Computed values

compound	space group	system	functional	remark	result
cesium hydroxide (CsOH)	Pnma	S-on-O substitution	r2SCAN with HSE06 band edges	further charges may be stable	transition level (2+/0) above E_v 1.43 eV; transition level (2+/0) below E_c 4.00 eV
Ba₂SrAs₄	Fdd2	Si-on-As substitution, 16b site (0.08, 0, 0.01)	hybrid DFT (HSE06)	-	donor level (1+/0) above E_v 0.28 eV; donor level (1+/0) below E_c 0.90 eV; acceptor level (0/1-) above E_v 0.75 eV; acceptor level (0/1-) below E_c 0.43 eV
Hf₃O₃N₂	Cmcm	Al-on-Hf substitution, on the 4c site with fractional coordinates (0, 0.19, 0.25)	r2SCAN with HSE06 band edges	further charges may be stable	E_ZPL (electron capture, initial charge 0) 3.91 eV; structural relaxation energy after a defect of charge 0 captures an electron 0.88 eV; mean phonon energy ħω for electron capture at q = 0 61 meV; lower bound on the Huang–Rhys factor S for electron capture in charge state 0 14.3; classical electron capture barrier ΔE_b (initial charge 0) 2.64 eV; peak emission energy E_em for electron capture at charge 0 (if radiative) 3.04 eV
Cd0.25Mg0.75Se	P63mc	random alloy	r2SCAN+rVV10	-	mean separation between nearest-neighbor cadmium and selenium atoms 2.64 angstrom; mean separation between nearest-neighbor magnesium and selenium atoms 2.57 angstrom
Zn₂OS	I4̄2d	interstitial H atom	hybrid DFT (HSE06)	-	donor level (1+/0) above E_v 2.53 eV; donor level (1+/0) below E_c 0.03 eV
V3MoO6	R3	(0001) surface, ending in V over 3 O and Mo and, on the other side, ending in V over 3 O and V	r2SCAN+U	-	average surface energy of the two slab faces 1.51 J m-2; mean surface stress (f_xx + f_yy)/2 (tension positive) -1.6 N/m
Ba₂Cu₂ThS₅	C2/m	(100)-oriented surface, Ba-terminated, with S beneath, from the bulk band edges	hybrid DFT (HSE06)	-	EA 2.72 eV
ternary skutterudite Rh2Ge3Se3	R-3	(11-20) surface, ending in Ge2Se2 over Rh4Ge2Se2	DFT (r2SCAN)	-	E_vac − E_F 4.87 eV